Calculated properties

A neutral Mo-on-Ta antisite in TaWMo in I4mm (27-atom cell, from the pure elements) was studied in DFT (LDA) (remark: doubtful: it includes the strain energy of another functional's geometry), where its defect formation energy equals 0.54 eV. The (110) surface plane of B2 RuAl in Pm-3m, no. 221 (film 4.2 angstroms in thickness) was studied in DFT-PBE, where its DOS within ~0.2 eV of E_F equals 1.585 states/eV per atom.